DFT (r2SCAN) run on La2RuRh3Si4 in P-4m2 finished: atomic volume = 17.7 A^3/atom
r2SCAN+rVV10 run on OsNaRbCl6 in C2, no. 5 finished: atomic volume = 29.7 A^3/atom
DFT (r2SCAN) run on CuNiBa2N in P4/mmm, no. 123 finished: atomic volume = 23.1 A^3/atom
DFT (r2SCAN) run on IrCo in Pmmn, no. 59 finished: atomic volume = 12.8 A^3/atom